[rev-vdW-DF2//r²SCAN+rVV10] pristine Ru(0001), reaction [CH2O3S]H* + RuO4 → [CH2O3S]ORuO2(OH)* at a full inhibitor layer of methanesulfonic acid (bound by MeSO3H → CH3SO3* + ½ H2; 5.7 per nm²), 1.57 nm² cell (remark: not checked against measurements; the adsorbed precursor is ionized, so this holds only at about one per cell): activation barrier relative to the adsorbed state = 1.45 eV
[rev-vdW-DF2//r²SCAN+rVV10] clean GaAs(001)-β2(2×4), reaction SiH4(g) → SiH3* + H* (dissociative adsorption) at the two atoms of one dimer (bare As and bare As), the dimer is a top one, 2.55 nm² cell (remark: r2SCAN+rVV10 missed its lab check on barriers; a lower path may exist): Ea from the adsorbed state = 1.92 eV, ΔETS with reactants at infinite separation as reference = 1.64 eV, reverse barrier = 1.18 eV, effective energy barrier (largest climb from any state to any later state on the path) = 1.92 eV